First-principles data

Calculations on Sr2AuAl4Si3 (P-4m2, #115) with DFT-r2SCAN yield an imaginary part of the interband dielectric function at 3 eV of 17 and an imaginary part of the interband dielectric function at 5 eV of 6.4.
With DFT-r2SCAN, we obtain for Ca4MgIn5 (P4/mmm, #123) a bare plasma frequency ωpl of 5.54 eV, an rms Fermi velocity ⟨v_F²⟩^(1/2) of 8.84 ×10⁵ m/s, a product of resistivity and mean free path of 14.9 ×10⁻¹⁶ Ω m², a lowest plasma frequency ωp of 4.82 eV, a plasma frequency along the direction where it is highest of 5.87 eV and a resistivity–mean free path product along the best axis of 13.6 ×10⁻¹⁶ Ω m².